Calculated properties

| crystal | system | theory | remark | core-level Ta 4f7/2 binding energy (from the Fermi level, calibrated to one measured line) [eV] | core-level Ta 4f7/2 binding-energy shift (relative to the substrate's own line) [eV] |
|---|---|---|---|---|---|
| bare Ta(110) | surface Ta atom (bonded to 10 Ta, and to 2 C and Mo of the adsorbate; 0.1 Å above the adsorbate-free surface's top heavy atom) beside the adsorbed product of the step Mo(CO)6 → Mo(CO)5* + CO*, coverage 0.81 per nm² | RPBE ΔSCF on r2SCAN+rVV10 geometries | its lab check passed, but had no case like this; the product may have lower forms | 22.28 | 0.71 |